Simulation summary

Formula  Space group  Functional  Volume [Å³/atom]
HfTiSi  P4/nmm, tetragonal  mBEEF  17.3
SnCd2STe2  Imm2, orthorhombic  PET-MAD-S 1.6 (machine-learned potential)  26.9